Calculations on CH$_3$C(CH$_2$)(CH$_3$)NH$_2$* dissociation to CH$_3$C(CH)(CH$_3$)NH$_2$* + H* at the (111) surface of iridium with rev-vdW-DF2 yield a r(C···H) of the scissile bond in the transition structure of 1.47 Å, a ν$_{imag}$ of the transition state (magnitude, slab frozen) of 656 cm⁻¹, a net atomic Bader charges summed over the adsorbate in the transition state of 0.06 e and a ΔZPE‡ (forward) of -0.11 eV.

With rev-vdW-DF2, we obtain for CH$_3$CH(CH$_3$)C(CH$_3$)CH$_3$* dissociation to CH$_3$C(CH$_3$)C(CH$_3$)CH$_3$* + H* at the (10-15) surface of ruthenium a r(C···H) of the scissile bond in the transition structure of 1.47 Å, a ν$_{imag}$ of the transition state (magnitude, slab frozen) of 650 cm⁻¹, a net atomic Bader charges summed over the adsorbate in the transition state of -0.12 e and a ΔZPE‡ (forward) of -0.09 eV.

Calculations on CH$_2$N(CH)CHC(ads) → CH$_2$N(C)CHC(ads) + H(ads) on Ni-terminated δ-Ni$_2$Si(100) (axes b < a < c) with rev-vdW-DF2 yield a r(C···H) of the scissile bond in the transition structure of 1.75 Å, a ν$_{imag}$ of the transition state (magnitude, slab frozen) of 583 cm⁻¹, a net atomic Bader charges summed over the adsorbate in the transition state of -2.08 e and a ΔZPE‡ (forward) of -0.12 eV.

Calculations on conversion of the ring species cyclo[CH(CH$_3$)CH$_2$CH$_2$CH$_2$CH$_2$]* to cyclo[C(CH$_3$)CH$_2$CH$_2$CH$_2$CH$_2$]* with release of H* onto Rh(111) with rev-vdW-DF2 yield a r(C···H) of the scissile bond in the transition structure of 1.56 Å, a ν$_{imag}$ of the transition state (magnitude, slab frozen) of 874 cm⁻¹, a net atomic Bader charges summed over the adsorbate in the transition state of 0.02 e and a ΔZPE‡ (forward) of -0.15 eV.